Computed values

aluminum selenide (Pna2_1, No. 33), under 1.5 GPa pressure by DFT-r2SCAN -> hole mass (harmonic mean over directions) 0.403 m_e
In2Al2PSb3 (P-4m2, No. 115) by N12 -> hole mass (harmonic mean over directions) 0.118 m_e, shear modulus (Hill average) 29.38 GPa, Young's modulus (Hill average) 74.59 GPa, elastic constant C11 98.87 GPa, elastic constant C12 22.36 GPa
Cu2HgSiS2TeSe (P1, No. 1), -4.5% biaxial strain parallel to (001) by DFT-r2SCAN -> hole mass (harmonic mean over directions) 0.620 m_e, energy relative to the unstrained cell 22.28 meV/atom, mean in-plane stress, positive in tension -3.665 GPa
Y3ScO6 (yttrium scandium oxide) (R3, No. 146), +1.6% [0001] uniaxial strain, lateral dimensions fixed by AK13 (remark: doubtful) -> hole mass (harmonic mean over directions) 2.827 m_e
NaLaIn2I6 (sodium lanthanum indium iodide) (R3, No. 146), uniaxial strain ∥ [0001]: -1.5% by DFT-r2SCAN -> hole mass (harmonic mean over directions) 1.452 m_e, energy relative to the unstrained cell 0.276 meV/atom, uniaxial stress, positive in tension -0.124 GPa
HgInBr4 (mercury indium bromide) (P-1, No. 2) by rev-vdW-DF2 -> hole mass (harmonic mean over directions) 1.214 m_e
Ba2InGaO5 (barium indium gallium oxide) (Cm, No. 8), -0.5% biaxial strain parallel to (001) by DFT-r2SCAN -> hole mass (harmonic mean over directions) 3.143 m_e, energy relative to the unstrained cell 0.467 meV/atom, mean in-plane stress, positive in tension -0.793 GPa
rhombohedral BiFeO3 (R3c), -2% biaxial strain in the (11-20) plane by HISS (remark: doubtful) -> hole mass (harmonic mean over directions) 1.774 m_e